Q: What does r²SCAN give for Ac3 Ce1 K3 O8 [R-3m, no. 166]?
A: The mean net atomic charge of K from Bader analysis is 0.82 e, the mean net atomic charge of Ce from Bader analysis is 2.26 e, the mean net atomic charge of Ac from Bader analysis is 2.19 e and the mean net atomic charge of O from Bader analysis is -1.41 e.

Q: What does r²SCAN give for Ca2 La1 Mg3 [P4/mmm, no. 123]?
A: The average volume per atom is 31.5 Å3/atom.

Q: What does r²SCAN give for Ba2 Bi2 Mn3 O2 [I4/mmm, no. 139]?
A: The number of electrons in occupied 6p states per Bi atom is 4.4, the bismuth 6p band centre (filled states only, Fermi level at zero) is -3.05 eV, the number of electrons in occupied 2p states per O atom is 5.3 and the oxygen 2p band centre (filled states only, Fermi level at zero) is -4.20 eV.

Q: What does r²SCAN give for B2 Cr5 P1 [I4/mcm, no. 140]?
A: The number of electrons in occupied 3d states per Cr atom is 5.2, the chromium 3d band centre (filled states only, Fermi level at zero) is -2.63 eV, the number of electrons in occupied 2p states per B atom is 2.6, the boron 2p band centre (filled states only, Fermi level at zero) is -4.60 eV, the number of electrons in occupied 3p states per P atom is 3.5 and the phosphorus 3p band centre (filled states only, Fermi level at zero) is -5.58 eV.

Q: What does r²SCAN give for Au1 Ga1 Si1 [C2/m, no. 12]?
A: The Au 5d PDOS at E_F (states/eV/Au atom) is 0.11, the Ga 4s PDOS at E_F (states/eV/Ga atom) is 0.12, the Ga 4p PDOS at E_F (states/eV/Ga atom) is 0.31 and the Si 3p PDOS at E_F (states/eV/Si atom) is 0.19.

Task: estimate the r2SCAN shifted to the HSE06 gap + SOC result for H2 Po1 Zr1 [R3m, no. 160].
Answer: refractive index at 589 nm (E ⊥ c) 3.05 and n_c(589 nm) 4.22

Task: estimate the r²SCAN result for Ir1 Mg1 Rh4 [C2/m, no. 12].
Answer: mean ε2 over 800–2500 nm (interband only, no Drude term) 93

Q: What does r2SCAN+U give for Li2 Ni1 O4 Zr1 [I-4m2, no. 119]?
A: The mean net atomic charge of Li from Bader analysis is 0.90 e, the mean net atomic charge of Ni from Bader analysis is 1.26 e, the mean net atomic charge of Zr from Bader analysis is 2.63 e and the mean net atomic charge of O from Bader analysis is -1.42 e.

Q: What does r2SCAN+U give for Ba1 Ca1 Cu1 F6 [Imma, no. 74]?
A: The d_NN(Cu–F) is 1.94 Å, the d_NN(Ca–F) is 2.26 Å and the d_NN(Ba–F) is 2.69 Å.

Q: What does r²SCAN give for CoUS3 [Pnma]?
A: The second-order elastic constant C11 is 120 GPa, the second-order elastic constant C12 is 70.4 GPa, the second-order elastic constant C13 is 59.5 GPa, the second-order elastic constant C22 is 171 GPa, the second-order elastic constant C23 is 63.0 GPa and the second-order elastic constant C33 is 98.9 GPa.

Q: What does r²SCAN give for La2 Mn2 Ni15 [R-3m, no. 166]?
A: The heat of formation is -0.18 eV/atom.

Task: estimate the r²SCAN result for CaSeO4 (calcium selenate) [I4_1/amd, no. 141].
Answer: second-order elastic constant C11 139 GPa, second-order elastic constant C12 19.1 GPa, second-order elastic constant C13 49.1 GPa, second-order elastic constant C33 196 GPa, second-order elastic constant C44 39.2 GPa and second-order elastic constant C66 8.1 GPa

Task: estimate the r²SCAN result for BaZn2P2 [P-3m1].
Answer: average electron effective mass 0.45 m_0

Q: What does r²SCAN give for LiClO4·H2O [C2/c, no. 15]?
A: The electron effective mass m_n* (density of states) is 0.66 m_0, the 300 K effective density of conduction-band states N_C is 1.4e+19 cm^-3, the energy separation to the next conduction band is 0.87 eV, the effective mass of a hole (m*_h) is 8.7 m_0, the hole density-of-states effective mass is 13 m_0 and the VB effective density of states at 300 K is 1.1e+21 cm^-3.

Q: What does r²SCAN give for Ca1 La1 P2 Pd2 [P6_3/mmc, no. 194]?
A: The average volume per atom is 20.4 Å3/atom.

Task: estimate the r²SCAN result for In4 Sc1 Ti2 [I4/mmm, no. 139].
Answer: highest spin moment in any atom-centred sphere 0.90 μ_B